First-principles data

With WC, we obtain for MgCd5Se3Te3 (Pm) a formation energy per atom of -0.48 eV per atom.